ordered LaCuGe0.5Si0.5 (0001) (space group P-6m2, #187), a half-occupied layer of La termination above CuSi | r²SCAN | work function 1.77 eV